DFT results

Compound  Space group  Case  Theory  Remark  Result
solid Al(C16H27N2)(Me)2 (C16H27N2 has SMILES CC(C)(C)C[N-]c1ccccc1NCC(C)(C)C)  -  molecular solid, P-1, 2 f.u. per primitive cell  r²SCAN-D4//rev-vdW-DF2  the same calculation in rev-vdW-DF2 missed its lab check on differences between like compounds  static sublimation energy without vibrational contributions 119.5 kJ/mol; molar enthalpy of sublimation at T = 298 K, taken as the electronic sublimation energy minus 2RT 114.5 kJ/mol; D4 vdW part of the vibrationless sublimation energy 76.2 kJ/mol
gaseous Ru(CO)(NH3)  -  name: ammine(carbonyl)ruthenium  ωB97M-V without VV10//ωB97X-D3(BJ)  not checked against measurements  static electronic polarizability (α_xx + α_yy + α_zz)/3 10.9 Å^3
β-gallium oxide  #12  Tc on the Ga site, ground-state configuration in each charge state  r2SCAN  the supercell may bias an open shell's anisotropy; not checked against measurements  lowest principal elastic dipole moment at charge 0 (positive sign: defect expands the lattice) 3.9 eV; middle principal value of the elastic dipole tensor P_ij at q = 0 (positive = expands the crystal) 5.2 eV; largest principal value of the elastic dipole tensor in charge state 0 (positive for lattice expansion) 8.2 eV
gas-phase dissociative ionization e⁻ + PtMe3(OH) → PtMe2(OH)⁺ + CH3 + 2 e⁻  -  -  PBE0-D3(BJ)//ωB97X-D3(BJ)  not checked against measurements  minimum energy thermochemically required for the reaction at 0 K 9.85 eV